{"formula": "Ba₂PdSe", "sg": "R3̄m, rhombohedral", "xc": "HSE06", "theoretical band gap [eV]": 1.18}
{"formula": "InO (indium monoxide)", "sg": "I4/mmm, tetragonal", "case": "biaxially strained by +2% in the (001) plane, cell otherwise fixed", "xc": "r²SCAN", "theoretical band gap [eV]": 0.70}
{"formula": "Ir₂LiZr", "sg": "P4/mmm, tetragonal", "xc": "LDA", "theoretical band gap [eV]": 0.00}
{"formula": "LiMgNaSe₂", "sg": "P3m1, trigonal", "case": "using the NaLiMgS₂ cell parameters", "xc": "r²SCAN", "theoretical band gap [eV]": 3.34}
{"formula": "IrNiRu₂", "sg": "Pmm2, orthorhombic", "xc": "HSE12s+SOC", "theoretical band gap [eV]": 0.00}
{"formula": "TaZr₂", "sg": "Cmmm, orthorhombic", "xc": "WC", "theoretical band gap [eV]": 0.00}
{"formula": "BaSrPdGa", "sg": "R3m", "case": "at 6 GPa", "xc": "LDA", "theoretical band gap [eV]": 0.00}
{"formula": "In2GaAl2As5", "sg": "I-4m2", "xc": "evGW@r²SCAN", "theoretical band gap [eV]": 1.56}
{"formula": "MoW3S4Se4", "sg": "P1", "xc": "DD-PBE0", "theoretical band gap [eV]": 1.35}
{"formula": "Co₂Ge₂Zr", "sg": "I4/mmm, tetragonal", "case": "under biaxial strain of +1.6% in the (110) plane", "xc": "LDA", "theoretical band gap [eV]": 0.00}
{"formula": "Al₂VZr", "sg": "P4/mmm, tetragonal", "case": "using the TiVAl₂ cell parameters", "xc": "HSE06", "theoretical band gap [eV]": 0.00}
{"formula": "MgSe₃Zn₂", "sg": "P6₃mc, hexagonal", "xc": "ωB97X", "theoretical band gap [eV]": 7.06}
{"formula": "BiLaO₆Rh", "sg": "P312, trigonal", "xc": "r²SCAN+rVV10", "theoretical band gap [eV]": 0.00}
{"formula": "AuBa₂Pt", "sg": "Amm2, orthorhombic", "case": "at 1.5 GPa", "xc": "PBEsol", "theoretical band gap [eV]": 0.00}
{"formula": "ordered Mg₀.₅Hg₀.₅S₀.₇₅Se₀.₂₅", "sg": "R3m, rhombohedral", "case": "biaxially strained by -3% in the (112̄0) plane, cell otherwise fixed", "xc": "HSE06", "theoretical band gap [eV]": 1.20}
{"formula": "Al₅Cu₄Pt", "sg": "P4/mmm, tetragonal", "xc": "r²SCAN+rVV10", "theoretical band gap [eV]": 0.00}
{"formula": "cubic titanium disulfide", "sg": "Fd3̄m, cubic", "measured": "TiS2 (C6, P-3m1): optical gap 0.7 eV (298 K, Ti1+xS2, x near 0)", "xc": "r²SCAN+rVV10", "theoretical band gap [eV]": 0.00}
{"formula": "BiLaSbY", "sg": "Cm, monoclinic", "xc": "HSE06", "theoretical band gap [eV]": 0.00}
{"formula": "AuGeSr₂", "sg": "Amm2, orthorhombic", "case": "using the Sr₂IrGe cell parameters", "xc": "WC", "theoretical band gap [eV]": 0.00}
{"formula": "AlNaS₂", "sg": "R3m, rhombohedral", "xc": "AM05", "theoretical band gap [eV]": 2.39}
{"formula": "ordered In₀.₈Al₀.₂Sb", "sg": "R3m, rhombohedral", "xc": "HISS", "theoretical band gap [eV]": 1.04}
{"formula": "GaRu₂Sc", "sg": "Fm3̄m, cubic", "case": "using the ScCu₂Ga cell parameters", "xc": "PBEsol", "theoretical band gap [eV]": 0.00}
{"formula": "CrNb2CN2", "sg": "Immm", "case": "+1.5% biaxial strain in the (010) plane", "xc": "PBEsol", "theoretical band gap [eV]": 0.00}
{"formula": "Ca₂MnO₃", "sg": "P3̄m1, trigonal", "xc": "HSE06", "theoretical band gap [eV]": 3.61}